Computed values

When Cs<sub>2</sub>ScAgF<sub>6</sub> (Fm-3m, cubic) is calculated with HSE06 hybrid DFT, the cell volume per atom is 18.7 Å3/atom. We ran MS0 on Ti<sub>4</sub>Pt<sub>4</sub>AlInSb<sub>2</sub> (I-4, tetragonal) and found that its E<sub>form</sub> is -0.98 eV/atom. When the (100) surface of Ga5P4As (I-4m2) (7.8 Å film) is calculated with AM05, the electron affinity χ is 3.89 eV. We ran HSE06 hybrid DFT on a (11-20)-oriented surface of VWTaC<sub>3</sub> (P3m1, trigonal) (film 7.6 angstroms in thickness) and found that its calculated energy band gap is 0.00 eV. We ran r2SCAN+SOC on TaMo<sub>2</sub> (P4/mmm, tetragonal) and found that its cell volume per atom is 16.3 Å3/atom. We ran HSE06 hybrid DFT on a neutral Cs interstitial in Cs2TaOCl5 (I4mm) (36-atom cell) and found that its calculated largest gap near E<sub>F</sub> is 3.769 eV, its calculated highest occupied to lowest unoccupied eigenvalue gap is 0.000 eV and its highest spin magnetic moment among all atomic sites is 0.179 μB. When the neutral Ca vacancy in Sr<sub>2</sub>CaMoN<sub>4</sub> (Pmn2<sub>1</sub>, orthorhombic) (32-atom supercell, referenced to the pure elements) is calculated with DFT (PBEsol), the E<sub>f</sub> is 5.81 eV. When the neutral Co vacancy (site 3 of 4) in Ta<sub>3</sub>WCo<sub>8</sub> (P3m1, trigonal) (36-atom host supercell) is calculated with HSE06 hybrid DFT, the DOS within ~0.4 eV of E<sub>F</sub> is 0.447 states/eV per atom, the spin polarization near E<sub>F</sub> is 12.43 % and the highest spin magnetic moment among all atomic sites is 2.048 μB. We ran HSE06 hybrid DFT on the (100) surface of Mg5Zn4 (I4/mmm) (8.7 Å film) and found that its work function Φ is 3.44 eV. When the (110) surface of Mg2TaN3 (C2/c) (14.9 Å film) is calculated with HSE06 hybrid DFT, the calculated energy band gap is 2.93 eV. We ran SevenNet-l3i5 (machine-learned potential) on NbAu<sub>4</sub> (I4/m, tetragonal) and found that its cell volume per atom is 17.9 Å3/atom. When Sc<sub>6</sub>Rh<sub>5</sub>Ge (Immm, orthorhombic) is calculated with r2SCAN meta-GGA, the unit-cell edge length a is 4.560 angstrom, the lattice parameter b is 6.471 angstrom, the unit-cell parameter c is 13.78 angstrom, the ρ is 7.000 g cm⁻³, the average nearest-neighbor distance is 2.774 angstrom and the shortest interatomic distance is 2.763 angstrom. When the (100) surface of Ag4Al5 (I4/mmm) (8.6 Å film) is calculated with DFT (PBEsol), the γ<sub>surf</sub> is 0.99 J/m2. We ran PET-OMat-S+D3(BJ) (machine-learned potential) on the (110) surface of Mg2ZnN2 (I4/mmm) (13.3 Å film) and found that its γ<sub>surf</sub> is 0.99 J/m2. We ran HSE06 hybrid DFT on a (11-20)-oriented surface of SrAuP (P6<sub>3</sub>/mmc, hexagonal) (film 8.6 angstroms in thickness) and found that its ionization potential is 3.79 eV. We ran GAM on Cu2Al2SeTe3 (C2) and found that its compression modulus is 40 GPa. We ran r2SCAN meta-GGA on the (100) surface of YTaO4 (Pmn21) (10.6 Å film) (remark: doubtful: the cells may differ in a second way, such as a distortion that only some of them made, so their differences needn't come from the stated change) and found that its electron affinity χ is 2.68 eV. We ran MACE-MPA-0 (machine-learned potential) on a Ru-on-Zn substitution in LN-type zinc metatitanate (substitution level 1/8) and found that its substitution energy is 2.53 eV. We ran HSE06 hybrid DFT on a C-on-N substitution (next to 2 Hf and 4 Zr) in Hf<sub>2</sub>Zr<sub>2</sub>N<sub>3</sub> (P-1, triclinic) (substitution level 1/12) (remark: doubtful: it includes the strain energy of another functional's geometry) and found that its substitution energy is 1.38 eV. We ran DFT-LDA on a (100)-oriented surface of InPO<sub>4</sub> (indium orthophosphate) (I-4, tetragonal) (film 5.2 angstroms in thickness) and found that its electron affinity χ is 5.48 eV. When the neutral Al vacancy in V<sub>6</sub>Al<sub>2</sub>C (Immm, orthorhombic) (36-atom supercell, referenced to the pure elements) is calculated with SG4 (remark: doubtful: it includes the strain energy of another functional's geometry), the E<sub>f</sub> is 3.96 eV. When a (0001)-oriented surface of Ba<sub>4</sub>Au<sub>3</sub> (R-3m, rhombohedral) (film 9.1 angstroms in thickness) is calculated with PET-OMat-S (machine-learned potential), the γ<sub>surf</sub> is 0.19 J/m2. When a (100)-oriented surface of Ba<sub>2</sub>MgF<sub>6</sub> (I4/mmm, tetragonal) (film 8.0 angstroms in thickness) is calculated with optPBE-vdW, the ionization potential is 7.50 eV. We ran r2SCAN+D3(BJ)+SOC on a (11-20)-oriented surface of NbAuAl (P-6m2, hexagonal) (film 8.7 angstroms in thickness) (remark: doubtful: it includes the strain energy of another functional's geometry) and found that its γ<sub>surf</sub> is 2.13 J/m2.